Computed values

When interstitial Cl in amorphous InGaZnO4 (at a site where it rests at charge -1 as a chloride ion, with Cl bonded to Zn at 2.42 Å, In at 2.95 Å, In at 2.96 Å, Fermi level at the conduction band minimum, against ½Cl2) is calculated with DFT (r2SCAN) (remark: a learned potential made the glass; not checked against measurements; one site in one model), the E_f (q = -1) is -0.34 eV.

We ran r2SCAN+rVV10//rev-vdW-DF2 on (CH3)3CN adsorbed on the Mo (110) facet (remark: the same calculation in rev-vdW-DF2 missed its lab check) and found that its ΔE_f (vs. CH4(g), NH3(g), H2(g)) is 0.88 eV.

When Ir(CH2CHCHCH2)Cp adsorbed on Ir(211) is calculated with rev-vdW-DF2 (remark: this method missed its lab check), the formation energy (against Ir(CH2CHCHCH2)Cp(g)) is -4.46 eV and the formation energy w.r.t. Ir(s) + CH4(g) + H2(g) is 6.94 eV.

We ran hybrid DFT (HSE06) on substitutional F on the O site in amorphous In-Ga-O (In:Ga = 1:5) (at an O site with original Ga–O bond lengths of 1.85, 1.87 and 1.95 Å, E_F at the CBM, referenced to ½F2 and ½O2) (remark: a learned potential made the glass; not checked against measurements; one site in one model; may include the glass's own relaxation; the ion has left its site, so it's more like an interstitial near a neutral vacancy) and found that its E_f (q = -1) is 0.46 eV.

When Al(acac) adsorbed on Rh(111) (acac: acetylacetonate) is calculated with rev-vdW-DF2 (remark: this method missed its lab check), the formation energy ΔE_f with respect to solid aluminum and gaseous CH4, H2O and H2 is 1.77 eV.

We ran optB88-vdW//rev-vdW-DF2 on AlI4 adsorbed on the Al-terminated Al3Ta(110) surface (remark: the same calculation in rev-vdW-DF2 missed its lab check; a bond is so stretched that an adsorbate may be little more than its pieces; some starts fell apart, so it may be short-lived) and found that its formation energy w.r.t. Al(s) + HI(g) + H2(g) is -6.68 eV.

When Ru(CH3CH)Cp(CO)2 adsorbed on Ru(0001) is calculated with rev-vdW-DF2 (remark: this method missed its lab check; some starts fell apart, so it may be short-lived), the formation energy ΔE_f with respect to solid ruthenium and gaseous CH4, H2O and H2 is 8.31 eV.

We ran r2SCAN+rVV10//rev-vdW-DF2 on SiH(ads) on PtSi(011) (b < a < c setting) with outermost Si layer (remark: the same calculation in rev-vdW-DF2 missed its lab check) and found that its ΔE_f [SiH4(g)/H2(g) reference] is -0.24 eV.